DFT results

* rhombohedral CoFe3Sc2 in #166: r2SCAN, with independent particles film k at 365 nm 2.95, real part of the film's complex refractive index at 365 nm 2.27
* trigonal Al3YCl12 in #151: HSE06 hybrid DFT calculated band-gap energy 5.6 eV
* tetragonal RuV8 in #139: r2SCAN meta-GGA r2SCAN Fermi-surface spread of the superconducting gap Δk, including any spin-orbit correction 28 %, London magnetic penetration depth of the defect-free crystal (r2SCAN plus any SOC correction) 47 nm, coherence length ξ of the defect-free superconductor from r2SCAN, with any correction for spin-orbit interaction 21 nm, electron–phonon coupling constant times mean square phonon energy (r2SCAN, including any spin–orbit correction) 532 meV², ω_log (r2SCAN, with any SOC correction) 19.9 meV, pair-breaking current density in the absence of defects 213.31 MA/cm²
* NbN in P-62m: r2SCAN, harmonic lowest Γ-point optical phonon frequency (r2SCAN, negative if imaginary) 203 cm⁻¹, highest Γ-point phonon frequency without LO-TO splitting (r2SCAN) 662 cm⁻¹, lowest cell-doubling phonon frequency (r2SCAN, negative if imaginary) 136 cm⁻¹, softest unstable phonon frequency calculated with the r2SCAN functional (negative, or 0 if there is none) 0 cm⁻¹, phonon cutoff frequency from r2SCAN 683 cm⁻¹, r²SCAN mean phonon frequency 416 cm⁻¹
* filled beta-Mn-type Re2Mo3C, (211) surface plane: r2SCAN meta-GGA surface energy 3.0 J/m²
* tetragonal CdMgSe2 in #115: AMSET without the carriers' screening of phonons (r2SCAN's bands fitted to HSE06's, with spin-orbit coupling) electron mobility at 900 K (AMSET) 48 cm² V⁻¹ s⁻¹, AMSET power factor at 900 K and optimal electron doping 4.0 μW/(cm K²), thermoelectric power from AMSET for 10¹⁹ electrons/cm³ at 900 K -224 μV K⁻¹, peak n-type ZT at 900 K with an assumed lattice thermal conductivity 0.28, electron mobility μe at 900 K along the second-highest-mobility axis (AMSET) 49 cm² V⁻¹ s⁻¹, polar optical phonon scattering rate of electrons in the pure crystal at 900 K 181.3 per ps
* alpha-KNO3 in #62: r2SCAN meta-GGA ΔHf -1.1 eV atom⁻¹ [measured: formation enthalpy -495 kJ/mol (orthorhombic)]
* PON in I212121: HSE06 hybrid DFT mean atomic volume 13 A^3/atom
* Y3InO6 in R-3: G₀W₀@r2SCAN minimum vertical gap from one-shot GW before the excitonic correction 5.93 eV
* orthorhombic IrYLa2 in #62: r2SCAN meta-GGA mean atomic volume 30 A^3/atom
* tetragonal MgSc2Ge2 in #127, (211) surface plane: r2SCAN meta-GGA surface energy 1.3 J/m²
* rhombohedral Zr3O in #167: DFT (PBEsol) density 6.90 g cm⁻³, energy relative to competing phases -12 meV atom⁻¹, N(EF) 0.39 per eV per atom